Simulation summary

Calculations on LiSmPd2P2 (P-3m1) (same cell size and shape as LiSmCu2P2) with BEEF-vdW yield a N(E) within ~0.2 eV of EF of 1.432 states/eV per atom, a spin polarisation in the vicinity of the Fermi level of 64.20 % and a highest spin magnetic moment among all atomic sites of 5.341 Bohr magnetons.

With DFT (LDA), we obtain for Ir8Ni (I4/mmm) (+1.5% strain along [100], no Poisson relaxation) a N(E) within ~0.2 eV of EF of 1.115 states/eV per atom.

With DFT-r2SCAN, we obtain for Mg4Pt2PdZn (R-3m) a N(E) within ~0.2 eV of EF of 0.323 states/eV per atom, a G_VRH of 33.92 GPa, a Young's modulus E in the Hill approximation of 91.91 GPa, an elastic constant C11 of 180.8 GPa, an elastic constant C12 of 78.69 GPa and an elastic constant C13 of 56.48 GPa.

Calculations on fcc Rh (under biaxial strain of +2% in the (110) plane, other dimensions fixed) with TPSS yield a N(E) within ~0.2 eV of EF of 1.420 states/eV per atom, an average electron speed at the Fermi level of 5.677 10⁵ m/s, a total energy per atom referenced to zero strain of 22.29 meV/atom and a ⟨σ∥⟩ (tension positive) of 12.30 GPa.

With rVV10, we obtain for Bi3Se4 (R-3m) a N(E) within ~0.2 eV of EF of 0.430 states/eV per atom, an elastic constant C11 of 58.14 GPa, an elastic constant C12 of 49.83 GPa, an elastic constant C13 of 29.18 GPa, an elastic constant C33 of 40.95 GPa and an elastic constant C44 of 22.27 GPa.

Calculations on Co6PdCu (Pmm2) with DFT-PBEsol yield a N(E) within ~0.2 eV of EF of 0.967 states/eV per atom, a spin polarisation in the vicinity of the Fermi level of -68.11 % and a highest spin magnetic moment among all atomic sites of 1.648 Bohr magnetons.

Calculations on Cd3Sn2S2Te3 (R3m) with DFT-r2SCAN yield a N(E) within ~0.2 eV of EF of 0.129 states/eV per atom.

Calculations on NbRuCoPt (Pmmm) (+1.5% equibiaxial strain in (001)) with DFT-PBEsol yield a N(E) within ~0.2 eV of EF of 0.795 states/eV per atom, an average electron speed at the Fermi level of 3.552 10⁵ m/s, a total energy per atom referenced to zero strain of 8.740 meV/atom and a ⟨σ∥⟩ (tension positive) of 6.765 GPa.

With sX-LDA, we obtain for MgTaCu4 (F-43m) a N(E) within ~0.2 eV of EF of 0.540 states/eV per atom.

Calculations on V2NiRh (Cmcm) (+2% uniaxial strain along [100]) with DFT-r2SCAN yield a N(E) within ~0.2 eV of EF of 1.008 states/eV per atom, a total energy per atom referenced to zero strain of 1.935 meV/atom and a uniaxial stress (+ tensile, − compressive) of 2.339 GPa.

With DFT-HSE06, we obtain for Ti5Al2C3 MAX phase (-1% uniaxial strain parallel to [11-20]) a N(E) within ~0.2 eV of EF of 0.226 states/eV per atom, a total energy per atom referenced to zero strain of 1.492 meV/atom and a uniaxial stress (+ tensile, − compressive) of -3.652 GPa.

Calculations on NaCl-type HgTe (P = 4 GPa) with WC yield a N(E) within ~0.2 eV of EF of 0.514 states/eV per atom and an average electron speed at the Fermi level of 9.223 10⁵ m/s.

With DFT-r2SCAN, we obtain for ordered TiMnIrGa0.5Al0.5 (P-4m2) (remark: doubtful) a N(E) within ~0.2 eV of EF of 0.806 states/eV per atom, a spin polarisation in the vicinity of the Fermi level of -28.47 %, a G_VRH of 47.73 GPa, a Young's modulus E in the Hill approximation of 129.1 GPa, an elastic constant C11 of 256.6 GPa and an elastic constant C12 of 37.24 GPa.

Calculations on In3N2As (I-4m2) with LAK yield a N(E) within ~0.2 eV of EF of 0.128 states/eV per atom.

With DFT-PBEsol, we obtain for Ir7Pd2 (P-62m) a N(E) within ~0.2 eV of EF of 1.302 states/eV per atom, a G_VRH of 86.58 GPa, a Young's modulus E in the Hill approximation of 238.8 GPa, an elastic constant C11 of 455.8 GPa, an elastic constant C12 of 338.2 GPa and an elastic constant C13 of 189.3 GPa.

With r2SCAN+rVV10, we obtain for NbMn2Te6 (C2/m) (+1.6% biaxial strain in the (010) plane, other dimensions held) a N(E) within ~0.2 eV of EF of 0.609 states/eV per atom, a spin polarisation in the vicinity of the Fermi level of 5.87 % and a highest spin magnetic moment among all atomic sites of 3.414 Bohr magnetons.

With DFT-r2SCAN, we obtain for Mn8Zn (I4/mmm) (remark: doubtful) a N(E) within ~0.2 eV of EF of 0.838 states/eV per atom, a spin polarisation in the vicinity of the Fermi level of 11.33 % and a highest spin magnetic moment among all atomic sites of 2.716 Bohr magnetons.

With OFR2, we obtain for LiCa2RuO6 (I4/m) a N(E) within ~0.2 eV of EF of 0.366 states/eV per atom, a spin polarisation in the vicinity of the Fermi level of 75.25 % and a highest spin magnetic moment among all atomic sites of 0.618 Bohr magnetons.

With SCAN+rVV10, we obtain for RuN2 (Pnnm) a N(E) within ~0.2 eV of EF of 0.347 states/eV per atom.

Calculations on WMoSi3C5 (R3m) with DFT-HSE06 yield a N(E) within ~0.2 eV of EF of 0.224 states/eV per atom.

Calculations on TaPtSSe3 (P3m1) with r2SCAN+SOC yield a N(E) within ~0.2 eV of EF of 0.368 states/eV per atom.

Calculations on VSn2S3Te2Se (Cm) with MS0 (remark: doubtful) yield a N(E) within ~0.2 eV of EF of 0.243 states/eV per atom.

With DFT-r2SCAN, we obtain for Cu3Co4Ru (Cm) (same cell size and shape as Rh3Co4Ru) a N(E) within ~0.2 eV of EF of 0.700 states/eV per atom, a spin polarisation in the vicinity of the Fermi level of -32.33 % and a highest spin magnetic moment among all atomic sites of 2.060 Bohr magnetons.

Calculations on Ta3VC4 (Pm-3m) (+0.8% uniaxial strain parallel to [001]) with TASK yield a N(E) within ~0.2 eV of EF of 0.426 states/eV per atom.

With r2SCAN+rVV10, we obtain for Ti4AlC2Te (P-6m2) a N(E) within ~0.2 eV of EF of 0.301 states/eV per atom.

With vdW-DF, we obtain for cubic Laves phase LaAl2 (Fd-3m) a N(E) within ~0.2 eV of EF of 0.661 states/eV per atom, a G_VRH of 40.99 GPa, a Young's modulus E in the Hill approximation of 99.28 GPa, an elastic constant C11 of 119.2 GPa, an elastic constant C12 of 26.30 GPa and an elastic constant C44 of 37.71 GPa. As measured, it has a C11 of 144 GPa.

Calculations on Ba2Pt3AuSn4 (P-4m2) with DFT (LDA) yield a N(E) within ~0.2 eV of EF of 0.504 states/eV per atom.

With DFT-PBEsol, we obtain for In3AuAl3Ge2 (P-62m) (under biaxial strain of +2.4% in the (10-10) plane, other dimensions fixed) a N(E) within ~0.2 eV of EF of 0.402 states/eV per atom and a ⟨σ∥⟩ (tension positive) of 3.427 GPa.

Calculations on Hf4MnRh3 (P4/mmm) (+2.4% uniaxial strain along [110]) with r2SCAN-L yield a N(E) within ~0.2 eV of EF of 0.580 states/eV per atom.

Calculations on Y5Cu4Al (P4/mmm) (same cell size and shape as Sc5Cu4Al) with r2SCAN+SOC yield a N(E) within ~0.2 eV of EF of 0.459 states/eV per atom.

With DFT-HSE06, we obtain for SrCa4Ag5 (P4/mmm) (+1% biaxial strain in the (001) plane, other dimensions held) (remark: doubtful) a N(E) within ~0.2 eV of EF of 0.613 states/eV per atom.

Calculations on body-centered cubic Nb (+1.6% equibiaxial strain in (110)) with DFT-r2SCAN yield a N(E) within ~0.2 eV of EF of 1.487 states/eV per atom, an average electron speed at the Fermi level of 5.652 10⁵ m/s, a total energy per atom referenced to zero strain of 2.816 meV/atom and a ⟨σ∥⟩ (tension positive) of 1.462 GPa.